First-principles data

formula	symmetry	case	theory	lattice parameter along the a axis [Å]	cell length b [Å]	lattice constant c [Å]	density [g/cc]	average nearest-neighbor distance ⟨dNN⟩ [Å]	d_min(Nb–first shell) [Å]
Li2TaNbO6	No. 5	ε_[010] = +1%, uniaxial	PBEsol	5.021	9.691	5.043	5.307	1.976	1.945